First-principles data

Crystal  Symmetry  Case  Theory  Remark  E$_f$ [eV]
trigonal SnSSe  P$\bar{3}$m1  neutral Sn interstitial, 24-atom cell, from the pure elements  PBE+D3(BJ)  -  0.39
SiO2  C2  neutral O vacancy (site 3 of 5), 24-atom cell, O-rich  LDA  doubtful: it includes the strain energy of another functional's geometry  6.34
rhombohedral AlIn$_3$O$_6$  R3  neutral Cu interstitial defect, 40-atom cell, from the pure elements  PBE+D3(BJ)  doubtful: it includes the strain energy of another functional's geometry  3.51
wurtzite MgO  -  neutral F interstitial defect, 36-atom cell, Mg-rich  PBE  doubtful: it includes the strain energy of another functional's geometry  0.06
rhombohedral NbTaLi$_2$O$_6$  R3  neutral missing Ta atom, 40-atom cell, from the pure elements  PET-OMat-S (machine-learned potential)  -  17.29
monoclinic NiRuSi$_2$  P2$_1$  neutral Si-on-Ni antisite, 32-atom cell, from the pure elements  LDA  -  2.92
CuAlSSe  Cm  neutral S-on-Se antisite, under -2.25% of biaxial strain in the (11-20) plane (on the ordered crystal's own axes), 36-atom cell, from the pure elements  PBEsol  doubtful: it includes the strain energy of another functional's geometry  -0.24
tetragonal Ge$_3$Sn  P$\bar{4}$m2  neutral Sn interstitial, 32-atom cell, Sn-rich  PBE  -  2.60
Hf5Ga3  P63/mcm  neutral Hf vacancy (15-fold site), 32-atom cell, Ga-rich  PBE  -  2.73
Si5C4Ge  Cm  neutral C vacancy (site 3 of 4), 30-atom cell, from the pure elements  PBE  doubtful  2.32
CuPt-ordered InGaP2  R3m  neutral In-on-P antisite (next to 1 Ga and 3 In), 28-atom cell, from the pure elements  LDA  doubtful: it includes the strain energy of another functional's geometry  2.87
cubic Cu$_2$O  Pn$\bar{3}$m  neutral H interstitial defect, 24-atom cell, O-rich  PBEsol  -  1.13
orthorhombic Pt$_2$MoSi$_3$  Pmc2$_1$  neutral Pt-on-Mo antisite, 24-atom cell, from the pure elements  PET-OMAD-S (machine-learned potential)  -  0.96
triclinic Si$_5$C$_3$  P1  neutral missing Si atom (next to 4 C), 32-atom cell, C-rich  r2SCAN  -  4.39
tetragonal ZnBaAsF  P4/nmm  neutral missing Ba atom, 32-atom cell, from the pure elements  RPBE  doubtful: it includes the strain energy of another functional's geometry  4.53
orthorhombic Mo$_3$WTe$_8$  Imm2  neutral missing Mo atom (site 1 of 2), 24-atom cell, from the pure elements  optB88-vdW  doubtful: it includes the strain energy of another functional's geometry  2.75